Pd8AgZn2 (space group C2/m, #12), neutral H interstitial, cell size N_atoms = 33; r2SCAN+SOC; average DOS within approximately ±0.4 eV of the Fermi level: 0.677 states/eV per atom
IrCu3 (space group R-3m, #166), (11-20) facet, 5.2-Å-thick slab; GGA-PBEsol; work function φ: 4.77 eV